DFT results

Q: What does PBEsol on HSE06 geometries give for a pair made of a vacancy on the phosphorus sublattice and gallium-site magnesium in zinc-blende gallium(III) phosphide (charge -3, spin 1/2, about Cs symmetry, nucleus: P with 4 Ga at 2.35 to 2.51 Å, 2.51 Å from the atom with the most spin, mean of 2 alike) (remark: the isotropic part lacks core polarization; in a test radical the isotropic part was over 25% off the all-electron value)?
A: The isotropic ³¹P hyperfine coupling a is 224 MHz and the axial ³¹P hyperfine coupling b (A∥ = a + 2b) is 21.6 MHz.